Simulation summary

formula	symmetry	method	result
AlScYLaO<sub>6</sub>	I-4	PBEsol	density 5.738 g/cm^3; average nearest-neighbor distance 2.007 angstrom; average distance between Al and its 6 nearest neighbours 1.899 angstrom; average distance between Sc and its 6 nearest neighbours 2.049 angstrom
HfGeSi<sub>4</sub>N<sub>8</sub>	Pm	PBEsol	density 4.768 g/cm^3; average nearest-neighbor distance 1.767 angstrom; lattice parameter a 7.870 angstrom; b-axis lattice constant 3.018 angstrom; lattice parameter c 7.885 angstrom; conventional-cell β 117.8 degrees
Ge<sub>2</sub>BiSbTe<sub>5</sub>	Cm	PBEsol	density 6.710 g/cm^3; average nearest-neighbor distance 2.855 angstrom; lattice parameter a 13.46 angstrom; b-axis lattice constant 6.051 angstrom; lattice parameter c 9.485 angstrom; conventional-cell β 134.5 degrees
WCa<sub>2</sub>SeO<sub>8</sub>	I-4	PBE	density 4.915 g/cm^3; average nearest-neighbor distance 1.863 angstrom; lattice parameter a 5.223 angstrom; lattice parameter c 11.67 angstrom; average distance between Se and its 4 nearest neighbours 1.682 angstrom; average distance between W and its 4 nearest neighbours 1.808 angstrom
Al4P3Sb	Pmm2	PBE	density 2.926 g/cm^3; average nearest-neighbor distance 2.424 angstrom; lattice parameter a 4.015 angstrom; b-axis lattice constant 8.050 angstrom; lattice parameter c 5.664 angstrom; average distance between P and its 4 nearest neighbours 2.409 angstrom
intermetallic AlZrNi<sub>2</sub>In	Cmmm	PBEsol	density 7.395 g/cm^3; average nearest-neighbor distance 2.574 angstrom; lattice parameter a 9.376 angstrom; b-axis lattice constant 10.16 angstrom; lattice parameter c 3.304 angstrom; average distance between Al and its 6 nearest neighbours 2.535 angstrom
GaAlSr<sub>2</sub>Si<sub>2</sub>H<sub>2</sub>	Pm	r2SCAN	density 3.619 g/cm^3; average nearest-neighbor distance 2.103 angstrom; nearest-neighbor distance averaged over Al atoms 1.735 angstrom; nearest-neighbor distance averaged over Ga atoms 1.741 angstrom
gallium scandium aluminum oxide (Ga<sub>2</sub>ScAlO<sub>6</sub>)	R3	PBEsol	density 5.181 g/cm^3; average nearest-neighbor distance 1.922 angstrom; lattice parameter a 5.021 angstrom; lattice parameter c 13.54 angstrom; average distance between Al and its 6 nearest neighbours 1.928 angstrom; average distance between Sc and its 6 nearest neighbours 2.113 angstrom